1. the reaction MoO2(HBr)(NH2)* → MoO2(NH2)* + HBr* on Mo/N-terminated β-Mo2N(001): harmonic transition-state theory on r²SCAN+rVV10//rev-vdW-DF2 (remark: the same calculation in rev-vdW-DF2 missed its lab check on barriers; only an estimate, as no saddle converged; further bonds break past the saddle) log₁₀ of the forward rate constant kf (s⁻¹) at 200 °C 10.8, log₁₀ of the forward rate constant kf (s⁻¹) at 300 °C 11.1, log₁₀ of the forward rate constant kf (s⁻¹) at 400 °C 11.4, 300 °C reverse rate constant per site at unit coverages, log10(k/s⁻¹) 10.4